First-principles data

crystal; case; functional; remark; Hf 4f7/2 core ionization energy (relative to the vacuum level of the surface with no adsorbate, calibrated using one experimental peak) [eV]
pristine monoclinic HfO2(001); "surface Hf atom (bonded to 6 O; 0.9 Å below the adsorbate-free surface's top heavy atom) beside reacted AlMe2(OiPr) (split into C4H10AlO (on Hf and O) and CH3 (on Hf)), areal coverage of 0.95 per square nanometer"; HSE06 ΔSCF on r2SCAN+rVV10 geometries; "its lab check passed, but had no case like this; the surface is metastable, as it has a lower form; its calibration, in a metal, may not carry over; other products may be lower; less sure for a transition metal in a compound"; 22.21